DFT results

fluorite CaF2, substitutional Ag impurity at the Ca site (AgCa); DD-RSH-CAM (remark: this charge state isn't settled); nearest-neighbour Ag–F distance, charge state +3: 1.83 Å; displacement of Ag from the lattice site in charge state +3: 0.00 Å; nearest-neighbour Ag–F distance, charge state +2: 2.11 Å; displacement of Ag from the lattice site in charge state +2: 0.00 Å; nearest-neighbour Ag–F distance, charge state +1: 2.07 Å; displacement of Ag from the lattice site in charge state +1: 0.00 Å